{"compound": "wurtzite AlN", "space_group": "P63mc, #186", "system": "scandium–sulfur defect pair (ScAl–SN), charge 0, spin 1/2, about Cs symmetry, nucleus: S with 3 Al at 2.19 Å and 1 Sc at 2.39 Å, part of the defect, 2.39 Å from the atom with the most spin", "method": "HSE", "³³S NQCC [MHz]": 4.81, "quadrupole asymmetry parameter": 0.05, "spin-up minus spin-down electron count in the atom's Voronoi cell [electrons]": 0.075, "atomic s spin population ρs (PAW sphere) [electrons]": -0.002, "l = 1 component of the spin population in the atom's PAW sphere [electrons]": -0.011, "Nd↑ − Nd↓ in the atom's PAW sphere [electrons]": 0.024}
{"compound": "4H-SiC", "space_group": "P63mc, #186", "system": "oxygen–sulfur defect pair (O_i–S_C), 4H polytype, charge +1, spin 1/2, on the quasi-cubic site of C, about C1 symmetry, nucleus: S with 4 Si at 2.17 to 2.30 Å, part of the defect, 5.59 Å from the atom with the most spin", "method": "DD-PBE0 on HSE06 geometries", "remark": "this charge is never the stable one", "³³S NQCC [MHz]": 6.84, "spin-up minus spin-down electron count in the atom's Voronoi cell [electrons]": 0.001}